{"formula": "Si₃N₄/GaN stack with interfaces on the polar GaN faces", "case": "N vacancy (charge +1; 3.4 Å into the amorphous Si3N4 from the interface at the Ga face (0001) of GaN; nearest its centre are Si at 1.6 Å, Si at 1.6 Å and Si at 2.2 Å) in a stack", "xc": "PBEsol on HSE06 geometries", "remark": "atoms' shifts narrowly missed their lab check; one small model of the interface", "defect-induced N 1s BE shift without final-state effects (one atom 2.7 Å from the defect center, maximum signed value of the 4 site types there) [eV]": 0.98, "initial-state N 1s core-electron binding energy shift (ΔCEBE) induced by the defect on one atom lying 2.8 Å from its centre, the lower in value of 2 classes at that radius [eV]": 0.35, "defect-induced ΔEB(N 1s) (initial state, one atom 2.8 Å from the defect center, higher of 2 distinct values there) [eV]": 0.44, "initial-state N 1s BE with the defect minus that without it, for one atom 2.9 Å from the defect center [eV]": 0.48, "initial-state N 1s BE with the defect minus that without it, for one atom 3.0 Å from the defect center [eV]": 0.29, "initial-state N 1s BE with the defect minus that without it, for one atom 3.2 Å from the defect center [eV]": 0.80}
{"formula": "SiO2 on Si3N4", "case": "O vacancy (charge 0; 0.4 Å into the amorphous SiO2 from the interface; nearest its centre are Si at 1.4 Å, Si at 1.4 Å and O at 2.3 Å) in a stack", "xc": "PBEsol on HSE06 geometries", "remark": "atoms' shifts narrowly missed their lab check; one small model of the interface", "initial-state N 1s BE with the defect minus that without it, for one atom 2.6 Å from the defect center [eV]": 0.19, "initial-state O 1s BE with the defect minus that without it, for one atom 2.7 Å from the defect center [eV]": -0.12, "initial-state O 1s BE with the defect minus that without it, for one atom 2.9 Å from the defect center [eV]": 0.07, "initial-state Si 2p BE with the defect minus that without it, for one atom 3.4 Å from the defect center [eV]": 0.05, "initial-state N 1s BE with the defect minus that without it, for one atom 3.6 Å from the defect center [eV]": -0.03, "initial-state ΔBE(Si 2p) due to the defect (avg. of 2 atoms, 3.6 Å from defect center) [eV]": -0.01}